Simulation summary

Formula, Space group, Case, Functional, Remark, Net p spin on the atom (in its PAW sphere) [electrons]
alpha-Al2O3, R-3c, "Hf on Al's site next to La on Al's site, charge +2, spin 1/2, about C1 symmetry, nucleus: O with 4 Al at 1.83 to 1.97 Å, 2.73 Å from the atom with the most spin", DFT-HSE06, -, 0.023
m-HfO₂, -, "C at the O position neighboring Ti at the Hf position, charge +1, spin 1/2, on the O site with 3 Hf at a mean 2.08 Å, about C1 symmetry, nucleus: O with 3 Hf at 2.03 to 2.13 Å, 2.82 Å from the atom with the most spin", DFT-HSE06, this charge is never the stable one, 0.022